Computed values

Crystal, System, Functional, Remark, Barrier of the easiest single hop [eV]
single interstitial In atom in a-W₅₀Si₂₀N₃₀, "relaxed from the largest voids, mean over sites", RPBE on r2SCAN geometries, the same calculation in r2SCAN missed its lab check; a learned potential made the glass; the glass settled further at some sites; other atoms move most in some hops; single hops understate the barrier to diffusion, 1.77
single interstitial Pd atom in a-W₂C, "relaxed from the largest voids, mean over sites", RPBE on r2SCAN geometries, the same calculation in r2SCAN missed its lab check; a learned potential made the glass; the glass settled further at some sites; single hops understate the barrier to diffusion, 1.92